{"compound": "H-terminated Si(110) (apart from the reaction site)", "system": "band of the bend of SiH bonded to three Si (4 modes per cell) at the reacting site before the step GeH3* → GeH* + H2(g) (at two bonded surface atoms (Si-GeH3 and Si-H)), computational cell 1.3 nm² in area", "method": "rev-vdW-DF2", "remark": "not checked against measurements", "IR intensity per cell from the dynamic dipole normal to the surface [km/mol]": 1.3}